Simulation summary

DFT-r2SCAN gives a neutral Cu antisite on the Sb site (Cu_Sb) (site 3 of 3) in Sr2AgCu3Sb4 (space group P-4m2) (40 atoms per supercell) an average outward displacement of the defect's nearest neighbors of -0.153 angstrom and a largest atomic shift in the host crystal of 0.257 angstrom.

DFT-r2SCAN gives a neutral Ge antisite on the Sn site (Ge_Sn) in ordered Sn0.5Si0.25Ge0.25O2 (space group C2) (24 atoms per supercell) an average outward displacement of the defect's nearest neighbors of -0.197 angstrom and a largest atomic shift in the host crystal of 0.219 angstrom.

r2SCAN+D3(BJ) gives a neutral Se vacancy in TiMo3S6Se2 (space group Pmm2) (48-atom cell) an average outward displacement of the defect's nearest neighbors of -0.037 angstrom and a largest atomic shift in the host crystal of 0.095 angstrom.

r2SCAN+D3(BJ) predicts that a neutral S vacancy (V_S) (site 2 of 4) in ordered Ga0.625Al0.375Se0.5S0.5 (space group P3m1) (48 atoms per supercell) has an average outward displacement of the defect's nearest neighbors of -0.255 angstrom and a largest atomic shift in the host crystal of 0.255 angstrom.

DFT-r2SCAN predicts that a neutral Mg vacancy (V_Mg) in Mg3Y (space group Pm-3m) (32 atoms per supercell) has an average outward displacement of the defect's nearest neighbors of 0.000 angstrom and a largest atomic shift in the host crystal of 0.150 angstrom.

DFT-HSE06 predicts that a neutral S vacancy (site 2 of 3) in Zn6S5Se (space group C2) (36-atom cell) has an average outward displacement of the defect's nearest neighbors of -0.225 angstrom and a largest atomic shift in the host crystal of 0.504 angstrom.

DFT-PBEsol gives a neutral Ni vacancy (V_Ni) (site 2 of 3) in Ni5Si (space group Cmmm) (36 atoms per supercell) an average outward displacement of the defect's nearest neighbors of -0.033 angstrom and a largest atomic shift in the host crystal of 0.102 angstrom.

DFT-r2SCAN gives a neutral Se vacancy (Vac_Se) in Ag3VSe4 (space group P-43m) (32 atoms per supercell) an average outward displacement of the defect's nearest neighbors of -0.573 angstrom and a largest atomic shift in the host crystal of 0.852 angstrom.

DFT-r2SCAN gives a neutral Mg vacancy (V_Mg) in K2MgCl2I2 (space group I4/mmm) (35 atoms per supercell) an average outward displacement of the defect's nearest neighbors of 0.104 angstrom and a largest atomic shift in the host crystal of 0.184 angstrom.

DFT-HSE06 predicts that a neutral Cl vacancy (2-fold site) in KGeCl3 (space group P-1) (30-atom cell) has an average outward displacement of the defect's nearest neighbors of -0.486 angstrom and a largest atomic shift in the host crystal of 0.574 angstrom.

DFT-r2SCAN gives a neutral Co vacancy in FrCoF3 (space group P63/mmc) (30-atom cell) an average outward displacement of the defect's nearest neighbors of 0.352 angstrom and a largest atomic shift in the host crystal of 0.410 angstrom.

DFT-r2SCAN gives a neutral Pd vacancy in Pt3Pd3GeSi2 (space group P3) (27-atom cell) an average outward displacement of the defect's nearest neighbors of -0.019 angstrom and a largest atomic shift in the host crystal of 0.124 angstrom.